Ti2GaAl in P4/mmm, +2.25% biaxial strain in the (001) plane by PBEsol → DOS near EF (about ±0.2 eV) 0.833 states/eV per atom, E_strain 8.447 meV/atom, half-trace of the in-plane stress tensor (compression negative) 3.661 GPa
hexagonal Hf₃Co₃GeSi₂ in P6̄2m, hexagonal, constrained to the Ti₃Co₃GeSi₂ lattice by PBE → DOS near EF (about ±0.2 eV) 0.599 states/eV per atom